With r2SCAN meta-GGA, we obtain for Cu₂GeSTe₂ (Imm2) (+1.5% shear strain between [100] and [010]) a mean distance to the closest neighbouring atom of 2.386 angstrom, a shortest Te–X distance (X in the first shell) of 2.548 angstrom and a maximum first-shell Te–neighbour separation r_max of 2.618 angstrom.

Calculations on Y2SnC (P63/mmc) (-3.6% uniaxial strain along [11-20], other dimensions held) with r2SCAN meta-GGA yield a mean distance to the closest neighbouring atom of 2.661 angstrom, a shortest Sn–X distance (X in the first shell) of 3.302 angstrom and a maximum first-shell Sn–neighbour separation r_max of 3.606 angstrom.

Calculations on AgPtCuAl5 (P4mm) (on the lattice of CoPtCuAl5) with r2SCAN meta-GGA yield a mean distance to the closest neighbouring atom of 2.585 angstrom and an average distance from the Ag site to its 8 nearest neighbors of 2.695 angstrom.

With r2SCAN meta-GGA, we obtain for alpha-strontium metasilicate (-1.5% biaxial strain in the (010) plane, other dimensions held) a mean distance to the closest neighbouring atom of 1.773 angstrom, a shortest Si–X distance (X in the first shell) of 1.587 angstrom and a maximum first-shell Si–neighbour separation r_max of 1.669 angstrom.